DFT results

r2SCAN gives a (001)-oriented surface of BiCu8Ga7O16 (bismuth copper gallium oxide) (P1) a surface formation energy of 0.65 J/m². r2SCAN gives a (021)-oriented surface of Y2Si (yttrium silicide) (Cmcm) a surface formation energy of 1.05 J/m². r2SCAN predicts that a (10-11)-oriented surface of Ba3Tc2O8 (barium technetium oxide) (R-3m) (remark: may be polar) has a surface formation energy of 0.72 J/m². r²SCAN+rVV10 gives a (101)-oriented surface of Zn2SiO4 (zinc silicate) (I-42d) a surface formation energy of 1.32 J/m². r²SCAN+D4 gives a (01-15)-oriented surface of paraguanajuatite (bismuth triselenide) a surface formation energy of 0.41 J/m². r²SCAN+rVV10 gives double perovskite lanthanum zinc titanate (010) a surface formation energy of 1.39 J/m². r2SCAN gives a (101)-oriented surface of Sr-Au-Zn compound Sr2Au3Zn5 (Ibam) a surface formation energy of 0.76 J/m². r2SCAN predicts that a (023)-oriented surface of ZrTi2N4 (zirconium titanium nitride) (Cmcm) has a surface formation energy of 1.68 J/m². r²SCAN+rVV10 gives a (041)-oriented surface of HfTa2C (hafnium tantalum carbide) (Cmmm) a surface formation energy of 3.12 J/m². r2SCAN gives the (101) surface of ScMn2Al5 (I4/mmm) a surface formation energy of 1.64 J/m². r2SCAN gives a (112)-oriented surface of ZrTa2B4 (zirconium tantalum boride) (Immm) a surface formation energy of 3.09 J/m². r2SCAN predicts that the (010) surface of Mg2CdTeSe2 (Cmc21) has a surface formation energy of 0.40 J/m². r2SCAN gives a (10-11)-oriented surface of Th-Ag-Zn compound Th2Ag2Zn15 (R-3m) a surface formation energy of 1.29 J/m². r2SCAN predicts that the (130) surface of CaCuIn2 (Cmcm) has a surface formation energy of 0.78 J/m². r2SCAN predicts that a (-311)-oriented surface of Hf14ZrOsO32 (hafnium zirconium osmium oxide) (P1) has a surface formation energy of 1.46 J/m². r2SCAN gives a (100)-oriented surface of Ga2AlN3 (gallium aluminum nitride) (Imm2) a surface formation energy of 2.20 J/m². PBEsol predicts that the (103) surface of BaCu2O2 (I41/amd) has a surface formation energy of 0.68 J/m². r²SCAN+rVV10 gives a (110)-oriented surface of PbOsO3 (lead osmium oxide) (Fd-3m) a surface formation energy of 1.22 J/m². r2SCAN gives a (041)-oriented surface of Hf-Bi compound HfBi (Cmcm) a surface formation energy of 0.76 J/m². r2SCAN predicts that a (10-11)-oriented surface of Ta2Ni3Ge (tantalum nickel germanide) (P63/mmc) has a surface formation energy of 2.60 J/m². r²SCAN+rVV10 predicts that the (01-12) surface of Li4Mg (R-3m) has a surface formation energy of 0.64 J/m². PBEsol predicts that a (11-20)-oriented surface of Ca-Ac-In compound CaAcIn (P63/mmc) has a surface formation energy of 0.82 J/m². r2SCAN gives YCo2GeC (111) (Cmcm) a surface formation energy of 1.98 J/m². r2SCAN predicts that a (31-3)-oriented surface of Ga3AlN4 (gallium aluminum nitride) (Cm) has a surface formation energy of 2.09 J/m².